crystal	case	functional	remark	static electronic polarizability (α$_{xx}$ + α$_{yy}$ + α$_{zz}$)/3 [Å³]
gaseous GaI2	name: gallium diiodide	ωB97M-V without VV10//ωB97X-D3(BJ)	not checked against measurements	16.3
gaseous GeMe3(SMe)	name: (methanethiolato)trimethylgermane	ωB97M-V without VV10//ωB97X-D3(BJ)	not checked against measurements	15.5
gaseous MoCpCl(CO)3	name: tricarbonylchloro(cyclopentadienyl)molybdenum	ωB97M-V without VV10//ωB97X-D3(BJ)	not checked against measurements	22.2
gaseous Fe(CO)4(CNMe)	name: tetracarbonyl(methyl isocyanide)iron	ωB97M-V without VV10//ωB97X-D3(BJ)	not checked against measurements	18.5
gaseous SnMe3(NMe2)	name: (dimethylamido)trimethyltin	ωB97M-V without VV10//ωB97X-D3(BJ)	not checked against measurements	16.8
gaseous InH2(NH2)	name: amidodihydridoindium	ωB97M-V without VV10//ωB97X-D3(BJ)	not checked against measurements	7.27
gaseous BH3(NH3)	name: amminetrihydridoboron	ωB97M-V without VV10//ωB97X-D3(BJ)	not checked against measurements	4.76
gaseous BHF2	name: difluoroborane	ωB97M-V without VV10//ωB97X-D3(BJ)	not checked against measurements	2.48